Calculated properties

r²SCAN+rVV10 gives the band of the O-H stretch of OH bonded to two Al (the lower in wavenumber of 2 such; one mode per cell) at the reacting site before the step Ru(chd)(CO)3 → Ru(chd)(CO)2* + CO (chd = 1,3-cyclohexadiene) on surface-hydroxylated α-Al2O3(0001) with bridge-bonded OH at an areal density of 15.3 nm⁻² (simulation cell of 1.4 nm²) (remark: not checked against measurements) a per-cell infrared absorption intensity for light polarized normal to the surface of 7.2 km/mol.
rev-vdW-DF2 predicts that the band of the O-H stretch of weakly hydrogen-bonded OH bonded to two La (one mode per cell) at the reacting site before the step O-H* + MoO2Cl2 → O-MoO2Cl* + HCl on hydroxyl-covered (0001) facet of hexagonal-phase La2O3 (10.0 OH/nm²) (simulation cell of 1.2 nm²) (remark: not checked against measurements; one of several forms of this termination) has a per-cell infrared absorption intensity for light polarized normal to the surface of 0.0 km/mol.
DFT (PBEsol) predicts that the band of the antisymmetric C-H stretch of CH2 bonded to C and S (mixed with the antisymmetric C-H stretch of CH3 bonded to C; one mode per cell) at the reacting site after the step EtSH → SEt* + H* (EtSH dissociates at a bond to H) on pristine Cu(111) slab (simulation cell of 0.9 nm²) (remark: not checked against measurements; the product may have lower forms) has a per-cell infrared absorption intensity for light polarized normal to the surface of 8.3 km/mol.
DFT (PBEsol) predicts that the band of the symmetric C-H stretch of CH3 bonded to N (5 modes per cell) at the reacting site after the step La-O-H* + Hf(NMe2)4 → La-O-Hf(NMe2)3* + HNMe2 (earlier: LaCp3 binds at O-H and loses Cp as CpH, then H2O replaces the grafted group's Cp with OH, releasing CpH (twice)) on hydroxylated α-cristobalite SiO2(101) (single silanols, 4.9 OH/nm²) (simulation cell of 1.6 nm²) (remark: not checked against measurements; another conformer than in r2SCAN+rVV10; other bonds also changed, which the equation doesn't show; the product may have lower forms) has a per-cell infrared absorption intensity for light polarized normal to the surface of 220 km/mol.
DFT (PBEsol) predicts that the band of the symmetric C-H stretch of CH3 bonded to C (2 modes per cell) at the reacting site after the step ZnEt* → Zn* + Et* (earlier: ZnEt2 dissociates at its bond to Et) on bare Ir(111) (1.0 nm² cell) (remark: not checked against measurements; the product may have lower forms) has a per-cell infrared absorption intensity for light polarized normal to the surface of 0.3 km/mol.
DFT (PBEsol) predicts that the band of the bend of NH bonded to Mo and N (mixed with the rock of NH2 bonded to N; the higher in wavenumber of 2 such; one mode per cell) at the reacting site after the step N-MoF5* + N2H4 → N-MoF4(NHNH2)* + HF (earlier: MoF6 binds at N-H and loses F as HF; one surface proton had also moved) on (0001)-oriented β-Si3N4 with 6.0 NH2 and 6.0 NH surface species per nm² (simulation cell of 1.5 nm²) (remark: not checked against measurements; the product may have lower forms; rough, from few k-points) has an IR band intensity per simulation cell (sum over both field directions parallel to the surface) of 0.7 km/mol.
DFT (PBEsol) predicts that the band of the bend of SiH bonded to two Ge and Si (mixed with the bend of SiH bonded to three Ge; the higher in wavenumber of 2 such; one mode per cell) at the reacting site before the step H* + H* → H2(g) (at neighbouring atoms of two dimers in one row (Si-H and Si-H)) on otherwise clean Si0.25Ge0.75(001)-2×1 (simulation cell of 2.5 nm²) (remark: not checked against measurements; rough, from few k-points) has an IR band intensity per simulation cell (sum over both field directions parallel to the surface) of 1100 km/mol.
DFT (PBEsol) gives the band of the O-H stretch of weakly hydrogen-bonded OH bonded to Hf and three Mg (the higher in wavenumber of 2 such; one mode per cell) at the reacting site after the step O-H* + Hf(NMe2)4 → O-Hf(NMe2)3* + HNMe2 on hydroxylated MgO(111) at a bridging-OH coverage of 13.1 per nm² (simulation cell of 0.9 nm²) (remark: not checked against measurements; the product may have lower forms; rough, from few k-points) an IR band intensity per simulation cell (sum over both field directions parallel to the surface) of 74 km/mol.
DFT (PBEsol) gives the band of the antisymmetric N-C stretch of CH3 bonded to N (one mode per cell) at the reacting site after the step SiMe3(NMe2) → SiMe3* + NMe2* on clean (100) face of silicon with p(2×2)-ordered buckled dimers (simulation cell of 1.2 nm²) (remark: not checked against measurements; the product may have lower forms; rough, from few k-points) an IR band intensity per simulation cell (sum over both field directions parallel to the surface) of 190 km/mol.
r²SCAN+rVV10 gives the band of the twist of CH2 bonded to C and Ru (mixed with the rock of CH2 bonded to C and Ru; the lower in wavenumber of 2 such; one mode per cell) at the reacting site after the step Ru(dmbd)(CO)3 → Ru(dmbd)(CO)2* + CO* (dmbd = 2,3-dimethylbutadiene) on bare Mo(110) (1.1 nm² cell) (remark: not checked against measurements; the product may have lower forms) a per-cell infrared absorption intensity for light polarized normal to the surface of 0.5 km/mol.
DFT (PBEsol) gives the band of the umbrella of CH3 bonded to S (one mode per cell) at the reacting site after the step OH* + MeSO3H → O3SMe* + H2O on hydroxylated (-111) face of monoclinic-phase HfO2 with singly coordinated OH at 2.3 nm⁻² and bridging OH at 2.3 nm⁻² (simulation cell of 1.3 nm²) (remark: not checked against measurements; the product may have lower forms) a per-cell infrared absorption intensity for light polarized normal to the surface of 16 km/mol.
r²SCAN+rVV10 gives the band of the torsion of OH bonded to Ga (one mode per cell) at the reacting site before the step O-ZrCl3* + H2O → O-ZrCl2(OH)* + HCl (earlier: ZrCl4 binds at O-H and loses Cl as HCl) on amorphous InGaZnO4 with 6.9 OH per nm² (1.2 nm² cell) (remark: not checked against measurements; one small patch, and a learned potential made the glass; other bonds also changed, which the equation doesn't show) a per-cell infrared absorption intensity for light polarized normal to the surface of 15 km/mol.
DFT (PBEsol) predicts that the band of the antisymmetric deformation of CH3 bonded to two Rh (the higher in wavenumber of 2 such; one mode per cell) at the reacting site after the step OMe* → O* + CH3* (earlier: OMe is adsorbed alone) on bare Rh(111) (1.0 nm² cell) (remark: not checked against measurements; the product may have lower forms) has a per-cell infrared absorption intensity for light polarized normal to the surface of 0.5 km/mol.
DFT (PBEsol) predicts that the band of the antisymmetric C-H stretch of CH3 bonded to N (2 modes per cell) at the reacting site before the step NMe2* → MeN=CH2* + H* (earlier: NMe2 is adsorbed alone) on pristine Ru(0001) slab (simulation cell of 1.0 nm²) (remark: not checked against measurements) has a per-cell infrared absorption intensity for light polarized normal to the surface of 0.0 km/mol.
DFT (PBEsol) gives the band of the symmetric Si-H stretch of SiH2 bonded to two Si (one mode per cell) at the reacting site after the step Si2H6(g) → Si2H5* + H* (at the two atoms of one dimer (bare Si and bare Si)) on 2×1 reconstruction of clean Si0.5Ge0.5(001) (simulation cell of 2.5 nm²) (remark: not checked against measurements; the product may have lower forms; rough, from few k-points) an IR band intensity per simulation cell (sum over both field directions parallel to the surface) of 18 km/mol.
rev-vdW-DF2 predicts that the band of the C-C stretch of CH bonded to two C (the 2nd highest in wavenumber of 4 such; one mode per cell) at the reacting site after the step aniline → NHPh* + H* (aniline dissociates at a bond to H) on bare Co(0001) (0.8 nm² cell) (remark: not checked against measurements; the product may have lower forms) has a per-cell infrared absorption intensity for light polarized normal to the surface of 0.0 km/mol.